Calculated properties

1. monoclinic La6BiSbS6 (Cm): HSE calculated lowest direct band-gap energy E_dir 1.567 eV
2. tetragonal Ba2MnMoO6 (P4/mmm): r²SCAN (remark: doubtful) spin polarization around the Fermi energy -31.07 %
3. orthorhombic Cs2Ag3FeO4 (Ibam): PBE+U ΔEf -0.94 eV per atom
4. hexagonal Mg2LaSmCu4 (P-6m2), -1% uniaxial strain along [0001]: GGA-PBEsol cell volume per atom 19.5 Å^3/atom
5. La2CuN3 (Immm), +2.4% biaxial strain in the (100) plane: r²SCAN DOS near EF (about ±0.2 eV) 0.570 states/eV per atom, spin polarization around the Fermi energy -42.81 %, maximum spin magnetic moment on a single atom 0.113 μB, strain-induced change in total energy 15.21 meV atom⁻¹, half-trace of the in-plane stress tensor (compression negative) 6.354 GPa
6. Co4Ga3Pb (P4/mmm): r²SCAN (remark: doubtful) ΔEf 0.07 eV per atom
7. FeBr4 (I-42m): LDA cell volume per atom 26.6 Å^3/atom
8. tetragonal VRuFe2 (P4/mmm): GGA-PBEsol (remark: without LO-TO splitting) highest-frequency Γ mode without LO–TO splitting 294 cm⁻¹